rev-vdW-DF2 run on PH adsorbed on the Mo/N-terminated (001) surface of β-Mo₂N (remark: the program warned about an electronic state) finished: q_Bader(ads) = -0.65 e, adsorbate-induced work function change, one adsorbate per 1.08 nm² = 0.12 eV, highest harmonic vibrational frequency of the adsorbate = 2233 cm^-1
PBE0-D3(BJ) on r2SCAN+rVV10 geometries run on borophosphosilicate glass with three B and two P to 14 Si (modelled as Si28B6P4O75), reaction Si-O + NH3 → Si-NH2 + H-O of one molecule with one Si-O bond, at one 1.63 Å bond picked for a low transition state, with the attacked Si bonded to 4 O, and the leaving O to 1 P and 1 Si at an angle of 151° to the bond (remark: not checked against measurements; the glass is a bond-switching model) finished: energy of the pre-reaction complex relative to the gas-phase molecule and the bare glass = -0.53 eV
binary-encounter-Bethe (BEB) theory on Hartree-Fock orbitals with an ωB97M-V threshold run on gaseous Cu(vtms), name: (vinyltrimethylsilane)copper (remark: not checked against measurements; Hartree-Fock's electronic state may differ from DFT's) finished: total electron ionization cross section at 8 eV = 0.965 Å², total electron ionization cross section at 10 eV = 1.66 Å², total electron ionization cross section at 12 eV = 2.22 Å², total electron ionization cross section at 15 eV = 3.55 Å², total electron ionization cross section at 20 eV = 7.22 Å², total electron ionization cross section at 30 eV = 12.8 Å²
DFT-r2SCAN run on amorphous InGaZnO4 (cooled at 3 K/ps), Zn atom (with a share of the trapped electrons; neighbours O at 1.97, 2.03 and 2.18 Å; nearest metal Ga at 2.44 Å; 1.89 Å from the defect) at an O vacancy holding one H (charge -1; as H on metal; the missing O was bonded to 1 In, 1 Ga and 2 Zn; nearest metals Ga at 1.7 Å, Zn at 1.9 Å, In at 2.4 Å, Zn at 2.5 Å and Ga at 3.5 Å) (remark: a learned potential made the glass; it may ionize in a larger cell; metals trap two of the electrons, and in HSE06 such forms are almost never as stable as charge +1) finished: increase in s-electron count within the atomic sphere relative to the same atom without the defect = 0.09
r2SCAN+rVV10 run on 2×1-reconstructed Si(001) with all other surface sites terminated by Cl, reaction SiH3Cl(g) → SiH3* + Cl* (dissociative adsorption) at the two atoms of one dimer (bare Si and bare Si), 2.36 nm² cell (remark: this method missed its lab check on barriers) finished: ΔE‡ relative to the adsorbed reactants = 0.21 eV, barrier height measured from the separated reactants = -0.47 eV, reverse activation energy = 1.96 eV
r2SCAN+rVV10 run on Hf₀.₅Zr₀.₅O₂ in the antipolar Pbca structure with a cation-site Ge doping level of 6.25%, clamped to the polar phase's (111) plane at +2% biaxial strain, in its own lowest orientation, one quasi-random Hf15Zr15Ge2O64 cell finished: effective coordination number around O = 3.3, mean bond length at O sites = 2.130 Å
DFT-HSE06 run on baddeleyite (zirconium oxide), palladium dopant on a zirconium site, with the pure elements as reservoirs (remark: a hybrid suits this metal reservoir poorly; not checked against measurements) finished: formation energy at the VBM for charge state -4 = 24.90 eV
binary-encounter-Bethe (BEB) theory on Hartree-Fock orbitals with an ωB97M-V threshold run on gaseous TaO(OH)2, name: dihydroxooxotantalum (remark: not checked against measurements; Hartree-Fock's electronic state may differ from DFT's) finished: total electron ionization cross section at 70 eV = 8.73 Å², total electron ionization cross section at 100 eV = 8.88 Å², total electron ionization cross section at 200 eV = 7.57 Å², total electron ionization cross section at 500 eV = 4.72 Å², total electron ionization cross section at 1000 eV = 2.93 Å²
r2SCAN ΔSCF run on amorphous In-Ga-Zn-O (In:Ga:Zn = 5:1:6), O atom (of a hydroxyl; neighbours In at 2.23 Å (which has 6 O), Zn at 2.29 Å (4 O), In at 2.34 Å (6 O); H at 0.981 Å; 0.98 Å from the defect) at interstitial H (charge -1; as a hydroxyl; nearest metals In at 2.6 Å, In at 2.7 Å, In at 2.7 Å, Zn at 2.8 Å and Ga at 2.9 Å) (remark: a learned potential made the glass; metals trap two of the electrons, and in HSE06 such forms are almost never as stable as charge +1; includes a lasting rearrangement of the glass; without the cell's charged background, about 0.2 eV higher per unit of positive charge) finished: O 1s BE shift vs. mean O BE of the defect-free film = 1.23 eV
HSE06 on r2SCAN+rVV10 geometries run on polar orthorhombic Hf₀.₅Zr₀.₅O₂ (space group 29) with a cation-site C fraction of 3.12%, stress-free, one quasi-random Zr16Hf15CO64 cell, lowest unconstrained path found for polarization reversal in 32 formula units (remark: not checked against measurements) finished: polarization switching barrier = 62.5 meV per formula unit
ωB97X-D3(BJ) run on gaseous CoOBr2⁻, quintet, anion of: dibromooxocobalt finished: q_Hirshfeld(Co) = 0.24 e, q_Hirshfeld(O) = -0.41 e, Hirshfeld charge on each Br atom = -0.41 e, Hirshfeld spin population on the Co atom = 2.79, Hirshfeld spin population on the O atom = 0.94, integrated spin density on each Br atom (Hirshfeld partitioning) = 0.13
ωB97M-V/SMD//B3LYP-D4 with no outer waters run on the aqueous conversion of [Hf(HO2)(OH)(H2O)5]²⁺ (distorted dodecahedral, singlet, ligand bound by 1 O and 1 OH, protonated at coordinated O) to [Hf(O2)(H2O)5]²⁺ (pentagonal bipyramidal, singlet, ligand bound by 2 O), balanced by liquid water; ligand, in any protonation state: peroxide (remark: not checked against measurements) finished: standard-state Gibbs free energy change (25 °C) = 7.3 kJ mol⁻¹